We ran HSE on A15 Nb<sub>3</sub>Ge and found that its DOS near E<sub>F</sub> (about ±0.4 eV) is 0.893 states/eV per atom.

When Zn on the Sn site (Zn<sub>Sn</sub>) in Fe<sub>3</sub>Sn (space group P6<sub>3</sub>/mmc, no. 194) (1 in every 6 substituted) is calculated with HSE12s, the DOS near E<sub>F</sub> (about ±0.4 eV) is 0.303 states/eV per atom and the DOS spin polarization near E<sub>F</sub> is -33.86 %.

We ran r2SCAN+rVV10 on neutral Pt on the Ni site (Pt<sub>Ni</sub>) in Fe<sub>2</sub>Co<sub>2</sub>PtNi (space group P3m1, no. 156) (supercell size: 36 atoms) and found that its DOS near E<sub>F</sub> (about ±0.4 eV) is 0.566 states/eV per atom, its DOS spin polarization near E<sub>F</sub> is -55.96 %, its total spin moment per cell is 63.07 Bohr magnetons and its maximum atom-resolved spin moment is 3.103 Bohr magnetons.

We ran r²SCAN on P on the C site (P<sub>C</sub>) (site 1 of 6) in Hf<sub>2</sub>Mo<sub>2</sub>C<sub>3</sub>Si (space group P3m1, no. 156) (16.7% P-doped) and found that its DOS near E<sub>F</sub> (about ±0.4 eV) is 0.421 states/eV per atom.

When Te substituting for Se (site 1 of 3) in La8As3Se5 (space group R-3m) (1 in 10) is calculated with DFT-LDA, the DOS near E<sub>F</sub> (about ±0.4 eV) is 0.429 states/eV per atom.

We ran r²SCAN on Co on the Cr site (Co<sub>Cr</sub>) in Ta<sub>3</sub>Mo<sub>4</sub>Cr (space group P4/mmm, no. 123) (1 in every 4 substituted) and found that its DOS near E<sub>F</sub> (about ±0.4 eV) is 0.571 states/eV per atom, its DOS spin polarization near E<sub>F</sub> is 4.30 %, its total spin moment per cell is 1.986 Bohr magnetons and its maximum atom-resolved spin moment is 1.795 Bohr magnetons.

When a neutral vacant Ga site (Va<sub>Ga</sub>) (site 5 of 5) in Ga<sub>5</sub>N<sub>4</sub>As (space group R3m, no. 160) (supercell size: 30 atoms) is calculated with SOGGA, the DOS near E<sub>F</sub> (about ±0.4 eV) is 0.179 states/eV per atom.

We ran DFT-LDA on a neutral vacant Te site (Va<sub>Te</sub>) (8-fold site) in Sc<sub>7</sub>As<sub>2</sub>Te<sub>2</sub> (space group Imm2, no. 44) (supercell size: 33 atoms) (remark: doubtful: the average over energy may be far from the value at the Fermi level itself, and can even change the other way) and found that its DOS near E<sub>F</sub> (about ±0.4 eV) is 1.112 states/eV per atom.

We ran HSE on Nb<sub>4</sub>B<sub>7</sub>C (space group P-6m2, no. 187) and found that its DOS near E<sub>F</sub> (about ±0.4 eV) is 0.151 states/eV per atom, its modulus of rigidity (Hill average) is 215.4 GPa, its aggregate Young's modulus Y (VRH) is 520.1 GPa, its highest zone-center phonon frequency of the computed cell is 921.0 cm^-1, its Voigt-Reuss-Hill Poisson ratio ν<sub>VRH</sub> is 0.207 and its longitudinal sound speed in the polycrystalline material is 9.360 km s⁻¹.

When La<sub>2</sub>In (space group Pnma, no. 62) is calculated with HSE12, the DOS near E<sub>F</sub> (about ±0.4 eV) is 0.777 states/eV per atom.

We ran GGA-PBEsol on a neutral vacant Sc site (Va<sub>Sc</sub>) in Sc<sub>2</sub>Ru<sub>3</sub>In (space group Cmmm, no. 65) (supercell size: 24 atoms) and found that its DOS near E<sub>F</sub> (about ±0.4 eV) is 0.818 states/eV per atom.

We ran DFT-LDA on Pt<sub>7</sub>Cu<sub>5</sub> (space group P4mm, no. 99) and found that its DOS near E<sub>F</sub> (about ±0.4 eV) is 0.967 states/eV per atom.

When a neutral In vacancy in Mg6In2N (space group Fm-3m) (72-atom cell) is calculated with HISS, the DOS near E<sub>F</sub> (about ±0.4 eV) is 0.328 states/eV per atom.

We ran r2SCAN+rVV10 on Pt on the Cu site (Pt<sub>Cu</sub>) (next to 2 Ag and 10 Cu) in NiAg<sub>2</sub>Cu<sub>5</sub> (space group Pmmm, no. 47) (1 in every 20 substituted) and found that its DOS near E<sub>F</sub> (about ±0.4 eV) is 0.407 states/eV per atom.

When La<sub>3</sub>Cu<sub>2</sub>BiO<sub>8</sub> (space group P4mm, no. 99) is calculated with SCAN+rVV10 (remark: doubtful), the DOS near E<sub>F</sub> (about ±0.4 eV) is 0.170 states/eV per atom.

When Mg on the Ti site (Mg<sub>Ti</sub>) in NiAs-type TiS (1 in every 18 substituted) is calculated with rev-vdW-DF2, the DOS near E<sub>F</sub> (about ±0.4 eV) is 0.677 states/eV per atom.

We ran GGA-PBEsol on Zn substituting for Al in Ti2Pd9Al (space group P4/mmm) (1 in 4) and found that its DOS near E<sub>F</sub> (about ±0.4 eV) is 0.520 states/eV per atom.

We ran r2SCAN+D3(BJ) on Pb substituting for Sn in TaSnS3Se (space group P3m1) (1 in 4) and found that its DOS near E<sub>F</sub> (about ±0.4 eV) is 0.308 states/eV per atom.

We ran HSE on ErAu2Sn (space group I4/mmm) and found that its DOS near E<sub>F</sub> (about ±0.4 eV) is 0.287 states/eV per atom, its DOS spin polarization near E<sub>F</sub> is 0.55 % and its maximum atom-resolved spin moment is 3.033 Bohr magnetons.

We ran DFT-LDA on Zn on the Pd site (Zn<sub>Pd</sub>) in L12 TiPd<sub>3</sub> (1 in every 24 substituted) and found that its DOS near E<sub>F</sub> (about ±0.4 eV) is 1.171 states/eV per atom.

When TiVO<sub>4</sub> (space group P2<sub>1</sub>2<sub>1</sub>2<sub>1</sub>, no. 19) is calculated with optB88-vdW, the DOS near E<sub>F</sub> (about ±0.4 eV) is 0.301 states/eV per atom, the DOS spin polarization near E<sub>F</sub> is 91.24 % and the maximum atom-resolved spin moment is 0.958 Bohr magnetons.

When Mg<sub>14</sub>GaSn (space group Amm2, no. 38) is calculated with DFT-LDA, the DOS near E<sub>F</sub> (about ±0.4 eV) is 0.387 states/eV per atom.

When Pd on the Au site (Pd<sub>Au</sub>) in Ba<sub>2</sub>AuCu (space group Pmc2<sub>1</sub>, no. 26) (1 in every 8 substituted) is calculated with optB88-vdW, the DOS near E<sub>F</sub> (about ±0.4 eV) is 0.641 states/eV per atom.

We ran HSE on Nb substituting for In in Pd3In (space group Pm-3m) (1 in 8) and found that its DOS near E<sub>F</sub> (about ±0.4 eV) is 0.411 states/eV per atom.

We ran MS-PBEl on In on the Ge site (In<sub>Ge</sub>) (next to 3 Ir and 6 Mg) in MgIrGe (space group P-62m, no. 189) (1 in every 9 substituted) and found that its DOS near E<sub>F</sub> (about ±0.4 eV) is 0.328 states/eV per atom.

We ran HSE on WSi<sub>5</sub>C<sub>6</sub> (space group Pmm2, no. 25) and found that its DOS near E<sub>F</sub> (about ±0.4 eV) is 0.130 states/eV per atom.

When B1 CoC is calculated with HSE, the DOS near E<sub>F</sub> (about ±0.4 eV) is 0.494 states/eV per atom.

We ran MS0 on Zn on the Fe site (Zn<sub>Fe</sub>) in fct FePt (6.25% Zn-doped) and found that its DOS near E<sub>F</sub> (about ±0.4 eV) is 0.528 states/eV per atom, its DOS spin polarization near E<sub>F</sub> is -37.71 %, its total spin moment per cell is 52.84 Bohr magnetons and its maximum atom-resolved spin moment is 3.287 Bohr magnetons.

We ran GGA-PBEsol on Hf<sub>3</sub>Ru<sub>2</sub>Ir (space group P4/mmm, no. 123) and found that its DOS near E<sub>F</sub> (about ±0.4 eV) is 0.562 states/eV per atom.

We ran GGA-PBEsol on a neutral vacant Au site (Va<sub>Au</sub>) in Sr<sub>2</sub>Au (space group I4/mcm, no. 140) (supercell size: 24 atoms) and found that its DOS near E<sub>F</sub> (about ±0.4 eV) is 0.817 states/eV per atom.

When Br on the N site (Br<sub>N</sub>) in MoN (space group P3m1, no. 156) (1 in every 18 substituted) is calculated with HISS, the DOS near E<sub>F</sub> (about ±0.4 eV) is 0.323 states/eV per atom.

We ran r2SCAN+SOC on Al on the Nb site (Al<sub>Nb</sub>) in NbIr (space group P4/mmm, no. 123) (12.5% Al-doped) and found that its DOS near E<sub>F</sub> (about ±0.4 eV) is 0.520 states/eV per atom.